Simulation summary

With HSE06, we obtain for Mg6Y3ScCo4 [Cm, monoclinic] a mean density of states in a window of roughly ±0.4 eV centred on E_F of 0.369 states/eV per atom. With SevenNet-0 (machine-learned potential), we obtain for the (110) surface plane of VCo2Ga [Fm-3m, cubic] (8.0 Å film) a surface energy σ of 1.63 J m-2. With HSE12s, we obtain for Rb2MgFeH6 [P-3m1, trigonal] a calculated band gap of 4.41 eV. With BLYP, we obtain for L12 TiAl3 a mean density of states in a window of roughly ±0.2 eV centred on E_F of 0.584 states/eV per atom and an average Fermi velocity of 5.137 10⁵ m/s. Calculations on Hf2Pt2InSb [I-42d, tetragonal] with PBEsol (remark: doubtful) yield an electron effective mass m* of 0.74 m0. With LDA, we obtain for the (11-20) surface plane of GeSi6C [R3m, rhombohedral] (9.2 Å film) a mean density of states in a window of roughly ±0.2 eV centred on E_F of 0.280 states/eV per atom. With r2SCAN, we obtain for the (11-20) surface plane of Ti2SnN [R3m, rhombohedral] (7.7 Å film) a work function φ of 3.65 eV. With r2SCAN, we obtain for Mg2TiAu3 [P4/mmm, tetragonal] a mean density of states in a window of roughly ±0.2 eV centred on E_F of 0.464 states/eV per atom, a spin polarisation of the electronic states near the Fermi level of 15.33 % and a maximum local spin moment of 0.937 μ_B.